Computed values

Compound; Space group; Case; Theory; Remark; Result
LaF3(0001) surface; -; reaction La(Me2amd)2* + F* → La vacancy + LaF(Me2amd)2(g) (Me2amd = N,N'-dimethylacetamidinate) at a top La atom (originally bonded to 9 F), lateral cell area of 1.33 nm²; ωB97M-V//r²SCAN+rVV10; "not checked against measurements; a state may be metastable"; energy cost of releasing the etch product from the surface into the gas phase 5.82 eV
gas-phase dissociative ionization e⁻ + Nb(NtBu)(NEt2)3 → Nb(NtBu)(NEt2)2⁺ (rearranged) + NEt2 + 2 e⁻; -; -; ωB97M-V//ωB97X-D3(BJ); not checked against measurements; 0 K thermochemical threshold energy 9.14 eV
F-terminated amorphous HfO2 (6.7 F nm⁻²); -; inhibitor layer of butanethiol (bound by BuSH + F* → C4H9S* + HF), 0.8 molecules per nm² in a 1.19 nm² surface cell; r²SCAN+rVV10; "one patch of a glass that a learned potential made; sensitive to the site; the slab has a lower form; this layer may not form"; "E_HOMO − E_vac of the slab -6.76 eV; LUMO energy of the slab relative to the vacuum level -2.40 eV"
clean amorphous InGaZnO4 surface; -; Cl atom (bonded to In, and to Zn of the surface) of intact adsorbed InCl3, at a coverage of 0.86/nm²; HSE06 ΔSCF on r²SCAN+rVV10 geometries; "not checked against measurements; one small patch, and a learned potential made the glass"; Cl 2p3/2 core-level shift (CLS) from the line of Cl bound to In in gas-phase InCl3 -1.14 eV
aqueous equilibrium [Al(H2O)6]³⁺ + C6H6NO6³⁻ ⇌ [Al(C6H6NO6)(H2O)2] + 4 H2O; -; ligand, in any protonation state: nitrilotriacetate; r²SCAN-D4/SMD//B3LYP-D4 with 12 explicit outer waters; "the same calculation in ωB97M-V/SMD missed its lab check; the method's mean absolute error on like measurements is 1.9 log units"; log10 of the association constant at 25 °C 23.5
Bi at the Σ11 (113)[1-10] symmetric tilt grain boundary in fcc Cu; -; one solute atom per 0.85 nm²; DFT-PBEsol; the same calculation in r2SCAN missed its lab check; segregation energy at the most stable site, relative to a substitutional site in bulk Cu (negative = favorable segregation) -0.60 eV
a-InGaO (In:Ga = 1:5); -; "O atom (bonded to 3 Ga; 2.45 Å from the defect) at an O vacancy (charge 0; the missing O was bonded to 2 In and 2 Ga; nearest metals In at 2.0 Å, In at 2.0 Å, Ga at 2.1 Å, Ga at 2.5 Å and Ga at 3.1 Å)"; DFT-r2SCAN; "not checked against measurements; a learned potential made the glass; with the core hole its sign may differ"; "initial-state contribution to the O 1s binding energy shift from the average over O atoms in the defect-free film 0.50 eV; initial-state oxygen 1s core-electron binding energy minus that of the same atom without the defect 0.45 eV"
NH3* dissociation to NH2* + H* at the (211) surface of iridium; -; -; harmonic transition-state theory on r²SCAN+rVV10//rev-vdW-DF2; the same calculation in rev-vdW-DF2 missed its lab check on barriers; "log10 of the forward rate coefficient in s⁻¹ at 200 °C 4.5; log10 of the forward rate coefficient in s⁻¹ at 300 °C 5.9; log10 of the forward rate coefficient in s⁻¹ at 400 °C 6.9; log10 of the reverse reaction rate per site in s⁻¹ at unit coverages and 300 °C -0.7; common logarithm of the reaction probability per molecule striking the surface from the gas at 300 °C 0.0"
zinc-blende aluminum monophosphide; F-43m; Mo_Al; DFT-HSE06; -; "ZPL position for hole capture by a center of charge 0 1.46 eV; relaxation energy for hole capture in charge state 0 0.26 eV; average vibrational quantum for hole capture by a center of charge 0 41 meV; lower-bound estimate of the Huang–Rhys parameter S for hole trapping in charge state 0 6.2; classical activation barrier to radiationless hole capture at a centre of charge 0 1.40 eV; emission peak energy for radiative hole capture in charge state 0 1.20 eV"
SiO2 on Si0.5Ge0.5(001) biaxially strained to the Si lattice constant; -; "added N atom (bonded to 2 Si at 1.63 Å with an angle of 140°; 0.1 Å into the Si0.5Ge0.5 from the interface) at an O vacancy with added N (charge -1; 0.1 Å into the Si0.5Ge0.5 from the interface) in a stack"; DFT-HSE06; "one small model of the interface; the alloy is an ordered stand-in; includes a wider rearrangement of the stack; atoms move off their sites"; N IAO charge (ground state) -1.15 e
adsorbate-free Mo (110) facet; -; "S atom (in C6H5S; bonded to C, and to 3 Mo of the surface) of reacted PhSH (split into C6H5S (on Mo) and H (on Mo)), at a coverage of 0.89/nm²"; r²SCAN ΔSCF on r²SCAN+rVV10 geometries; "not checked against measurements; other products may be lower"; "core-level S 2p3/2 binding-energy shift (relative to S bonded to H and C in gaseous PhSH, after adding the adsorbate-free surface's work function) -1.95 eV; initial-state part of the S 2p3/2 shift (relative to S bonded to H and C in gaseous PhSH, after adding the adsorbate-free surface's work function) 1.36 eV; final-state (screening) part of the S 2p3/2 shift (relative to S bonded to H and C in gaseous PhSH, after adding the adsorbate-free surface's work function) -3.31 eV"
surface-bound SiHOH on silicon-terminated Mo3Si(110); -; -; rev-vdW-DF2; some starts fell apart, so it may be short-lived; "nearest surface Mo distance from adsorbate Si 2.43 Å; shortest bond between an Si atom of the adsorbate and an Si atom of the surface 2.48 Å; nearest surface Mo distance from adsorbate H 1.82 Å; internal O-H bond length of the adsorbate 0.97 Å; internal O-Si bond length of the adsorbate 1.65 Å; internal Si-H bond length of the adsorbate 1.71 Å"
dissociation of adsorbed Al(N(CH3)2)2I into adsorbed Al(N(CH3)2)2 and I on Al-terminated Al3Ta(110); -; -; rev-vdW-DF2; -; "transition-state Al–I bond length for the bond being broken 3.92 Å; modulus of the imaginary harmonic frequency of the transition structure on a rigid slab 19 1/cm; zero-point vibrational energy correction to the forward reaction barrier -0.03 eV"
polar orthorhombic (Pca21) ZrO2 with Si on 6.25% of the cation sites, with the dopants filling adjacent cation planes in turn, normal to the polar phase's b axis; -; stress-free, Zr30Si2O64 cell; DFT-r2SCAN; not checked against measurements; average ion-clamped dielectric constant ε∞ 4.92
gaseous WHCl4⁺; -; singlet, cation of: tetrachlorohydridotungsten; ωB97M-V//ωB97X-D3(BJ); -; triplet energy relative to the singlet (without ZPE) 0.42 eV
an isolated pair of neutral Ne and Cu atoms; -; lowest electronic state found, relative to the separate atoms; scalar-relativistic r²SCAN; not checked against measurements; "potential energy of interaction with the atoms 0.15 Å apart 9820.2 eV; potential energy of interaction with the atoms 0.2 Å apart 5585.8 eV; potential energy of interaction with the atoms 0.25 Å apart 3526.8 eV; potential energy of interaction with the atoms 0.3 Å apart 2370.6 eV; potential energy of interaction with the atoms 0.35 Å apart 1592.1 eV; potential energy of interaction with the atoms 0.4 Å apart 1093.3 eV"
a-InGaO (In:Ga = 3:1); -; O atom (neighbours In at 2.07 Å (which has 6 O), In at 2.23 Å (6 O), In at 2.34 Å (6 O), In at 2.60 Å (6 O)), quenched structure 2, no defects, broadening of 1 eV, energy axis shifted so the ZnO peak matches experiment; r²SCAN with half a core hole; "not checked against measurements; a learned potential made the glass"; "O K-edge σ_abs at peak 1 of 2 1.14 Mb; absolute height of the 2nd of 2 peaks in the oxygen K-edge absorption spectrum 1.00 Mb"
tetragonal (P42/nmc) phase of Hf0.25Zr0.75O2 doped with Ba on 6.25% of cation sites, with 3.12% of the O sites vacant for charge compensation; -; zero pressure, one Zr23Hf7Ba2O62 SQS; r²SCAN+rVV10; "this method missed its lab check; the tetragonal cell is distorted, and is tetragonal only on average; linear only in small fields"; "tr(ε^S)/3 (static, relative) 35.8; lowest principal low-frequency permittivity at constant strain, electronic plus ionic 29.0; intermediate principal component of the static permittivity tensor (clamped) 34.9; maximum principal value of the clamped static dielectric tensor (constant strain) 43.7"
hydrogen interstitial (H_i) in a-In-Ga-Zn-O with In:Ga:Zn = 3:2:1; -; realization no. 5 of the 174-atom cell; DFT-HSE06; "a learned potential made the glass; the activation energy is too high, to judge by measurements"; long-range migration barrier from the lowest-energy site, charge state +1 1.02 eV
Hf0.5Zr0.5O2 (polar orthorhombic Pca2₁) doped with Ca on 9.38% of the cation sublattice and charge-balanced by vacancies on 4.69% of O sites; -; zero pressure, one Zr15Hf14Ca3O61 SQS; DFT-PBEsol; "not checked against measurements; a more distorted form of the stress-free polar phase is lower"; average ion-clamped dielectric constant ε∞ 5.09
F-for-O substitution in amorphous In-Zn oxide with 1 In to every 1 Zn; -; at an O site with original bond lengths of 1.86 and 1.88 Å (Zn–O) and 2.07 Å (In–O), EF at the CBM, relative to ½F2 and ½O2; DD-PBE0; "a learned potential made the glass; not checked against measurements; one site in one model"; "formation energy of the defect in the +1 charge state -0.62 eV; formation energy of the defect in the -1 charge state 0.05 eV"
aqueous-phase rupture of the Si–O linkage by H2O, facilitated by H3PO4, in zirconium silicate modeled as the cluster Si(OH)3-OZr(OH)3; -; extra explicit waters: 3, etchant: 1 M, mechanism: associative; LC-ωPBE-D3(BJ)/SMD//B3LYP-D4; "this method missed its lab check; includes the metal's uptake of water; the metal may hold too few waters; forms with a further bridge, which can be much lower, were left out"; "G_rel of the reactant complex (RC) at 25 °C, with the infinitely separated reactants set to zero -63.5 kJ/mol; G_rel of the 1st TS (forming Si–O bond, 25 °C, zero at separated reactants) 17.6 kJ/mol; relative Gibbs energy of intermediate 1 (adduct, 25 °C, separated reactants = 0) 5.9 kJ/mol; Gibbs free energy of the second intermediate (adduct) relative to the separated reactants at 25 °C 5.7 kJ/mol; ΔG(separated reactants → Si-O cleavage TS3) at 25 °C 23.3 kJ/mol; ΔGPC relative to isolated reactants (T = 25 °C) -65.6 kJ/mol"
P21/c monoclinic Hf0.5Zr0.5O2 with cation-site Y (6.25%) and anion-site F (3.12%); -; zero pressure, one Hf15Zr15Y2O62F2 SQS; r²SCAN+rVV10; not checked against measurements; "minimum pseudocubic lattice parameter 5.140 Å; pseudocubic lattice parameter bpc, with apc ≤ bpc ≤ cpc 5.218 Å; longest pseudocubic lattice parameter 5.298 Å"
H3O⁺-assisted hydrolysis of Ga(OH)F(H2O)–OGa(OH)2(H2O) (a cluster mimicking Ga2O3) at the Ga–O bond in water; -; extra explicit H2O: 3, etchant: 1 mol/L, reaction type: hydrolysis; ωB97M-V/C-PCM//B3LYP-D4; "this method missed its lab check; the change with temperature is unreliable; the metal has fewer neighbors than in many solids, so may react far more easily than its film; the metal may hold too few waters; ωB97M-V's barriers on metals are below measured ones; forms with a further bridge, which can be much lower, were left out"; "log10 of the Eyring rate constant per bond (s⁻¹) at 80 °C and 1 M etchant 6.3; log10 of the Eyring rate constant per bond (s⁻¹) at 160 °C and 1 M etchant 5.2"
wurtzite ZnO doped with 25% Be on the cation sites; -; (0001) thin film under -3% biaxial strain, one quasirandom Zn36Be12O48 supercell; DFT-r2SCAN; not checked against measurements; "unit-cell parameter a 3.005 Å; c-axis lattice parameter 5.146 Å"
aqueous cleavage of the Si-Ge bond of Si(OSiH3)(GeH3)2-GeH3 (a cluster model of SiGe under its native oxide) by F⁻; -; extra explicit waters: 3, etchant: 1 M, mechanism: associative; PBE0-D3(BJ)/SMD//B3LYP-D4; "this method missed its lab check; no saddle was found, so a constrained structure stands in for it"; ΔG‡(TS2) with respect to the separated reactants for Si–Ge bond scission at 25 °C 60.0 kJ/mol
non-crystalline In–Ga–Zn oxide with [In]:[Ga]:[Zn] = 3:1:2; -; "Ga atom (bonded to 4 O and 1 H; to 4 O without the defect; 1.88 Å from the defect) at interstitial H (charge -1; as H on metal; nearest metals In at 1.7 Å, Ga at 1.9 Å, Zn at 2.9 Å, Ga at 3.0 Å and Ga at 3.2 Å)"; DFT-r2SCAN; "not checked against measurements; a learned potential made the glass; usually not the lowest form at this charge; without the cell's charged background, about 0.2 eV higher per unit of positive charge; with the core hole its sign may differ"; "initial-state contribution to the Ga 1s binding energy shift from the average over Ga atoms in the defect-free film 0.03 eV; initial-state gallium 1s core-electron binding energy minus that of the same atom without the defect 0.00 eV"
the aqueous cleavage of the Si-Cl bond of Si(SiH3)3-Cl (a cluster model of silicon after a halogen's etch) by F⁻; -; 4 further explicit waters, etchant at 1 mol/L, associative path; LC-ωPBE-D3(BJ)/SMD//B3LYP-D4; "this method missed its lab check; rough, as its top isn't a saddle"; "largest free energy barrier at 25 °C measured from the reactants or any preceding minimum 44.4 kJ/mol; log10 of the Eyring rate constant per bond (s⁻¹) at 25 °C and 1 M etchant 5.0"
one hydrogen atom introduced into the amorphous Ta50N32O18 structure; -; averaged over supercells, no ZPE correction; PBEsol on rescaled r²SCAN geometries; "not checked against measurements; a learned potential made the glass"; lowest site solution energy per atom referenced to gaseous H2 -0.65 eV
the gas-phase oxidative addition Ru(CO)3 + SiH2Cl2 → RuH(SiHCl2)(CO)3; -; -; CCSD(T)//ωB97X-D3(BJ); the same calculation in ωB97M-V missed its lab check on transition metals' reaction enthalpies; ΔrH(298 K) -185.6 kJ/mol
WO2(C2H5)Cl* dissociation to WO2(C2H4)Cl* + H* at the (110) surface of tungsten; -; -; optB88-vdW//rev-vdW-DF2; the same calculation in rev-vdW-DF2 missed its lab check; barrier height from the adsorbed reactant to the transition state 1.07 eV
planar-constrained hexagonal h-GaN with 16.7% of the cations replaced by B; -; in-plane cell vectors of the wurtzite phase's (0001) plane scaled by +1% biaxial strain, one special quasi-random Ga40B8N48 cell; HSE06 on r²SCAN+rVV10 geometries; not checked against measurements; film energy relative to the wurtzite-type film 382.6 meV per formula unit